First-principles data

When the (111) face of cubic MgRuSb [F-43m, cubic] is calculated with r²SCAN, the surface energy γ is 0.97 J/m^2. We ran r²SCAN on the (010) face of triclinic Zn<sub>2</sub>Ti<sub>3</sub>Ta<sub>2</sub>O<sub>13</sub> [P-1, triclinic] and found that its surface energy γ is 1.09 J/m^2. When the (001) face of triclinic Cs<sub>12</sub>Ag<sub>5</sub>BiCuV<sub>5</sub>Te<sub>24</sub> [P1, triclinic] is calculated with r²SCAN+rVV10, the surface energy γ is 0.18 J/m^2. We ran r²SCAN on the (10-12) face of hexagonal Pt<sub>2</sub>ZrAl [P6<sub>3</sub>/mmc, hexagonal] and found that its surface energy γ is 1.96 J/m^2. When the (311) face of cubic Lu<sub>6</sub>Nb<sub>2</sub>C<sub>7</sub> [Fm-3m, cubic] is calculated with r²SCAN, the surface energy γ is 1.72 J/m^2. When the (221) surface of Y4RhSe3 [Cmcm] is calculated with r²SCAN, the surface energy γ is 0.84 J/m^2. When the (10-11) face of rhombohedral Li<sub>12</sub>Ge<sub>2</sub>S<sub>5</sub> [R-3m, rhombohedral] is calculated with r²SCAN (remark: perhaps lowered by a distortion), the surface energy γ is 0.64 J/m^2. When the (001) face of tetragonal TiV<sub>4</sub>WAg<sub>2</sub> [P4/nmm, tetragonal] is calculated with r²SCAN, the surface energy γ is 1.04 J/m^2. We ran r²SCAN on the (100) face of tetragonal BeGa<sub>2</sub>Si<sub>2</sub>O<sub>8</sub> [I4<sub>1</sub>/acd, tetragonal] and found that its surface energy γ is 1.38 J/m^2. When the (10-14) face of rhombohedral Ag<sub>2</sub>Ta<sub>4</sub>O<sub>11</sub> [R-3c, rhombohedral] is calculated with r²SCAN+rVV10, the surface energy γ is 1.40 J/m^2. When the (310) face of tetragonal ordered MgSn<sub>0.6</sub>Si<sub>0.4</sub>P<sub>2</sub> [I-4, tetragonal] is calculated with r²SCAN+rVV10 (remark: may be polar), the surface energy γ is 1.05 J/m^2. We ran r²SCAN on the (001) face of orthorhombic W<sub>2</sub>Al<sub>3</sub>Si [C222<sub>1</sub>, orthorhombic] and found that its surface energy γ is 2.08 J/m^2. When the (111) face of orthorhombic Cs<sub>3</sub>TaTe<sub>4</sub> [Pnma, orthorhombic] is calculated with r²SCAN+rVV10, the surface energy γ is 0.23 J/m^2. We ran r²SCAN on the (10-10) face of hexagonal Sr<sub>10</sub>O(AsO<sub>4</sub>)<sub>6</sub> [P-6, hexagonal] and found that its surface energy γ is 0.77 J/m^2. When the (100) face of cubic Cs<sub>16</sub>Ag<sub>7</sub>Bi<sub>8</sub>GaCl<sub>48</sub> [Fm-3m, cubic] is calculated with r²SCAN, the surface energy γ is 0.21 J/m^2. When the (203) face of monoclinic Y<sub>2</sub>GaHf<sub>3</sub>N<sub>3</sub> [C2/m, monoclinic] is calculated with r²SCAN, the surface energy γ is 1.91 J/m^2. We ran r²SCAN on the (201) surface of Ca2SiS4 [Pnma] (remark: perhaps lowered by a distortion) and found that its surface energy γ is 0.58 J/m^2. We ran r²SCAN on the (10-10) face of trigonal Sr<sub>3</sub>Ga<sub>2</sub>SnGe<sub>3</sub>O<sub>14</sub> [P321, trigonal] and found that its surface energy γ is 1.15 J/m^2. When the (112) face of tetragonal Be<sub>4</sub>As<sub>2</sub>O [I-42d, tetragonal] is calculated with r²SCAN+rVV10, the surface energy γ is 0.58 J/m^2. We ran r²SCAN on the (110) face of monoclinic Y<sub>2</sub>PdGe<sub>6</sub> [C2/m, monoclinic] and found that its surface energy γ is 1.15 J/m^2. We ran r²SCAN on the (111) surface of Zr2Mn2FeAl [Cmcm] and found that its surface energy γ is 2.05 J/m^2. When the (111) face of orthorhombic ScMo<sub>3</sub>B<sub>8</sub> [Fmmm, orthorhombic] is calculated with r²SCAN, the surface energy γ is 1.72 J/m^2. We ran r²SCAN+rVV10 on the (10-1) face of triclinic As<sub>23</sub>Se<sub>2</sub>S<sub>24</sub>Br<sub>23</sub> [P1, triclinic] and found that its surface energy γ is 0.22 J/m^2. We ran r²SCAN on the (010) face of monoclinic BeS [Pc, monoclinic] and found that its surface energy γ is 0.59 J/m^2. When the (221) face of tetragonal BaMg<sub>4</sub>Si<sub>2</sub> [P4<sub>2</sub>/mnm, tetragonal] is calculated with r²SCAN, the surface energy γ is 0.70 J/m^2. We ran r²SCAN on the (010) surface of LaTa3O9 [Pnma] and found that its surface energy γ is 1.27 J/m^2. When the (11-20) face of rhombohedral KBa<sub>3</sub>CdAsS<sub>3</sub> [R3m, rhombohedral] is calculated with r²SCAN, the surface energy γ is 0.60 J/m^2. We ran r²SCAN on the (0001) face of trigonal Ti<sub>5</sub>TaO<sub>3</sub> [P31m, trigonal] and found that its surface energy γ is 1.54 J/m^2. We ran r²SCAN on the (110) surface of VRh3 [Pm-3m] and found that its surface energy γ is 2.82 J/m^2. When the (02-27) face of rhombohedral Eu<sub>3</sub>Sc<sub>4</sub>O<sub>9</sub> [R3, rhombohedral] is calculated with r²SCAN (remark: may be polar), the surface energy γ is 1.10 J/m^2. We ran r²SCAN on the (51-3) surface of Na5Ta12N20 [C2/m] and found that its surface energy γ is 1.01 J/m^2. When the (101) face of tetragonal ordered GaSb<sub>0.75</sub>As<sub>0.25</sub> [I-42m, tetragonal] is calculated with r²SCAN+rVV10, the surface energy γ is 0.84 J/m^2.